Computed values

Gd2O2BrCl (space group P4mm, tetragonal) by r2SCAN+rVV10 => electron effective mass m* 3.30 m₀